DFT results

DFT (r2SCAN) run on Cu in Fm-3m, F-S pair (F on Cu's site and S on Cu's site), 108-site supercell, 3.02 Å apart, on lattice sites 3.57 Å apart, sharing 4 host neighbours finished: minimum S-Cu distance = 2.50 angstrom, displacement of S from the ideal lattice site = 0.08 angstrom